DFT results

compound  system  method  remark  result
a-GaZnO (Ga:Zn = 1:1)  O atom (bonded to 2 Ga and 1 Zn at 1.85 to 1.89 Å), undefected host, quenched structure no. 3  r²SCAN  such values missed their lab check; a learned potential made the glass  quadrupole coupling C_Q of ¹⁷O 5.79 MHz; field-gradient asymmetry η 0.29
amorphous In-Zn oxide (In:Zn = 1:5)  O atom (bonded to 4 Zn; 2.98 Å from the defect) at interstitial H (charge +1; as a hydroxyl; nearest metals Zn at 2.2 Å, Zn at 2.4 Å, Zn at 2.4 Å, Zn at 2.7 Å and In at 2.7 Å)  LAK on r²SCAN geometries  such values missed their lab check; a learned potential made the glass; includes a lasting rearrangement of the glass; the sign means little, as η is near 1  quadrupole coupling C_Q of ¹⁷O -1.24 MHz
amorphous In-Ga-Zn-O (In:Ga:Zn = 4:1:1)  O atom (bonded to 2 In and 1 Ga; 2.85 Å from the defect) at an O vacancy holding two H (charge +2; as one H on metal and a hydroxyl; the missing O was bonded to 3 In and 1 Zn; nearest metals In at 2.1 Å, In at 2.3 Å, Zn at 2.3 Å, In at 2.6 Å and Ga at 3.3 Å)  r²SCAN  such values missed their lab check; a learned potential made the glass  quadrupole coupling C_Q of ¹⁷O 3.06 MHz; field-gradient asymmetry η 0.51
amorphous In-Ga-Zn-O (In:Ga:Zn = 1:2:1)  O atom (bonded to 2 Ga and 1 Zn; 3.37 Å from the defect) at an O vacancy holding two H (charge 0; as two H on metals; the missing O was bonded to 2 Ga and 1 Zn; nearest metals Ga at 1.7 Å, Zn at 2.6 Å, Ga at 2.6 Å, Ga at 3.1 Å and Ga at 3.1 Å)  LAK on r²SCAN geometries  such values missed their lab check; a learned potential made the glass; includes a lasting rearrangement of the glass  quadrupole coupling C_Q of ¹⁷O 4.49 MHz
a-InGaO (In:Ga = 1:2)  O atom (bonded to 3 Ga at 1.85 to 2.02 Å), undefected host, quenched structure no. 5  HSE06 on r²SCAN geometries  such values missed their lab check; a learned potential made the glass  quadrupole coupling C_Q of ¹⁷O 5.33 MHz
amorphous In-Ga-Zn-O (In:Ga:Zn = 2:1:3)  O atom (bonded to 3 In and 1 Zn; 3.07 Å from the defect) at an O vacancy (charge +2; the missing O was bonded to 2 In and 2 Zn; nearest metals Zn at 1.8 Å, In at 2.6 Å, Zn at 2.6 Å, In at 2.7 Å and In at 3.4 Å)  HSE06 on r²SCAN geometries  such values missed their lab check; a learned potential made the glass; includes a lasting rearrangement of the glass  quadrupole coupling C_Q of ¹⁷O -2.83 MHz
amorphous In-Zn oxide (In:Zn = 2:1)  O atom (bonded to 4 In; 3.54 Å from the defect) at an O vacancy (charge 0; the missing O was bonded to 4 In; nearest metals In at 1.7 Å, In at 2.4 Å, In at 2.5 Å, In at 2.8 Å and Zn at 3.7 Å)  HSE06 on r²SCAN geometries  such values missed their lab check; a learned potential made the glass; includes a lasting rearrangement of the glass  quadrupole coupling C_Q of ¹⁷O -2.69 MHz
amorphous In-Ga-Zn-O (In:Ga:Zn = 2:3:1)  O atom (bonded to 3 In and 1 Zn; 2.61 Å from the defect) at an O vacancy holding one H (charge +1; as H on metal; the missing O was bonded to 3 In and 1 Ga; nearest metals In at 2.3 Å, In at 2.4 Å, Ga at 2.4 Å, In at 2.5 Å and Ga at 2.8 Å)  r²SCAN  such values missed their lab check; a learned potential made the glass  quadrupole coupling C_Q of ¹⁷O -3.26 MHz; field-gradient asymmetry η 0.36
amorphous In-Ga-Zn oxide (In:Ga:Zn = 3:1:1)  O atom (bonded to 1 In and 2 Ga at 1.87 to 2.16 Å), defect-free, quenched sample 8  r²SCAN  such values missed their lab check; a learned potential made the glass  quadrupole coupling C_Q of ¹⁷O 5.18 MHz; field-gradient asymmetry η 0.79
a-InZnO (In:Zn = 1:2)  O atom (bonded to 4 Zn; to 3 Zn without the defect; 3.94 Å from the defect) at an O vacancy with one H 4.2 Å away (charge -1; as H on metal; the missing O was bonded to 2 In and 2 Zn; the metals nearest to the vacant site are In at 1.6 Å, Zn at 2.0 Å, Zn at 2.5 Å, In at 3.1 Å and Zn at 3.3 Å)  r²SCAN  such values missed their lab check; a learned potential made the glass; it may ionize in a larger cell; metals trap two of the electrons, and in HSE06 such forms are almost never as stable as charge +1  quadrupole coupling C_Q of ¹⁷O 3.51 MHz; field-gradient asymmetry η 0.38
a-InGaO (In:Ga = 3:1)  O atom (bonded to 4 In; 3.55 Å from the defect) at an O vacancy (charge +2; the missing O was bonded to 3 In and 1 Ga; nearest metals In at 2.0 Å, In at 2.0 Å, Ga at 2.2 Å, In at 2.6 Å and Ga at 3.7 Å)  r²SCAN  such values missed their lab check; a learned potential made the glass  quadrupole coupling C_Q of ¹⁷O -3.40 MHz; field-gradient asymmetry η 0.34
amorphous In-Ga-Zn-O (In:Ga:Zn = 3:2:1)  O atom (bonded to 3 In and 1 Ga; 2.65 Å from the defect) at interstitial H (charge +1; as a hydroxyl; nearest metals Ga at 2.4 Å, In at 2.5 Å, In at 2.8 Å, In at 2.9 Å and In at 3.0 Å)  HSE06 on r²SCAN geometries  such values missed their lab check; a learned potential made the glass  quadrupole coupling C_Q of ¹⁷O -2.91 MHz
a-InGaO (In:Ga = 1:5)  O atom (bonded to 1 In and 2 Ga; 3.87 Å from the defect) at an O vacancy holding one H (charge -1; as H on metal; the missing O was bonded to 1 In and 2 Ga; nearest metals Ga at 1.7 Å, In at 1.8 Å, Ga at 2.2 Å, Ga at 3.2 Å and Ga at 3.3 Å)  r²SCAN  such values missed their lab check; a learned potential made the glass; metals trap two of the electrons, and in HSE06 such forms are almost never as stable as charge +1; the sign means little, as η is near 1  quadrupole coupling C_Q of ¹⁷O -5.07 MHz; field-gradient asymmetry η 0.93
amorphous In2O3  O atom (bonded to 3 In; 3.54 Å from the defect) at interstitial H (charge +1; as a hydroxyl; nearest metals In at 2.7 Å, In at 2.7 Å, In at 2.7 Å, In at 3.2 Å and In at 3.8 Å)  r²SCAN  such values missed their lab check; a learned potential made the glass; the structure isn't a minimum in HSE06  quadrupole coupling C_Q of ¹⁷O 5.76 MHz; field-gradient asymmetry η 0.30
amorphous In-Ga-Zn oxide (In:Ga:Zn = 4:2:3)  O atom (bonded to 1 In and 2 Zn; to 1 In, 1 Ga and 2 Zn without the defect; 2.81 Å from the defect) at an O vacancy holding one H (charge -1; as H on metal; the missing O was bonded to 1 In, 1 Ga and 1 Zn; nearest metals Ga at 1.8 Å, Zn at 2.5 Å, In at 2.6 Å, Zn at 3.0 Å and In at 3.5 Å)  r²SCAN  such values missed their lab check; a learned potential made the glass; it may ionize in a larger cell; metals trap two of the electrons, and in HSE06 such forms are almost never as stable as charge +1  quadrupole coupling C_Q of ¹⁷O 3.85 MHz; field-gradient asymmetry η 0.79
a-Ga₂O₃  O atom (bonded to 3 Ga; 2.40 Å from the defect) at an O vacancy (charge 0; the missing O was bonded to 4 Ga; nearest metals Ga at 1.2 Å, Ga at 1.7 Å, Ga at 2.2 Å, Ga at 2.5 Å and Ga at 3.5 Å)  LAK on r²SCAN geometries  such values missed their lab check; a learned potential made the glass  quadrupole coupling C_Q of ¹⁷O 6.54 MHz